Q: What does r2SCAN, against HSE06's band edges give for the H_i defect in InAlO3 (space group R3c)?
A: The ΔE_form(H_i, q = +1, EF = E_VBM) for a H2 gas reservoir is -1.47 eV.